Formula	System	Method	Ag–O(ligand carboxyl) bond distance (mean) [Å]	d_avg(Ag–OH₂) [Å]	Number of solute–outer water hydrogen bonds with the solute as donor	Number of hydrogen bonds accepted from outer-sphere water molecules
[Ag(C₂HO₄)(H₂O)₂](aq)	T-shaped, singlet, ligand bound by 1 carboxyl O, protonated at carboxyl O; ligand, in any protonation state: oxalate	B3LYP-D4/C-PCM with 12 explicit outer waters	2.192	2.404	3	5